{"formula": "CuZn2InSe4", "sg": "I-42m", "xc": "r2SCAN meta-GGA", "bulk modulus [GPa]": 63}
{"formula": "Cu3Hg2Ga3Te8", "sg": "P-4", "xc": "r²SCAN+rVV10", "bulk modulus [GPa]": 53}
{"formula": "TaMoN", "sg": "#129", "xc": "r2SCAN meta-GGA", "bulk modulus [GPa]": 323}
{"formula": "Cu3GeS4", "sg": "#121", "xc": "r2SCAN meta-GGA", "bulk modulus [GPa]": 87}
{"formula": "Ni5Rh6", "sg": "#2", "xc": "r2SCAN meta-GGA", "bulk modulus [GPa]": 226}
{"formula": "Ti5Pd", "sg": "#65", "xc": "r²SCAN+rVV10", "bulk modulus [GPa]": 128}
{"formula": "RbZn4(BO3)3", "sg": "P2/c", "xc": "r2SCAN meta-GGA", "bulk modulus [GPa]": 62}
{"formula": "DyCr4Al8", "sg": "#139", "xc": "r²SCAN+rVV10", "bulk modulus [GPa]": 100}
{"formula": "AuScW2O8", "sg": "#13", "xc": "r2SCAN meta-GGA", "bulk modulus [GPa]": 149}
{"formula": "TcGaSi", "sg": "I4/mmm", "xc": "r2SCAN meta-GGA", "bulk modulus [GPa]": 160}
{"formula": "HfZr4N4", "sg": "#12", "xc": "r²SCAN+rVV10", "bulk modulus [GPa]": 225}
{"formula": "CaNi31", "sg": "#139", "xc": "r2SCAN meta-GGA", "bulk modulus [GPa]": 192}
{"formula": "patrónite (vanadium tetrasulfide)", "xc": "r²SCAN+rVV10", "bulk modulus [GPa]": 22}
{"formula": "Bi2In4Se9", "sg": "#11", "xc": "r²SCAN+rVV10", "bulk modulus [GPa]": 31}
{"formula": "BaMg12Au6", "sg": "#166", "xc": "r2SCAN meta-GGA", "bulk modulus [GPa]": 46}
{"formula": "SrNdCuS3", "sg": "Pnma", "xc": "r2SCAN meta-GGA", "bulk modulus [GPa]": 71}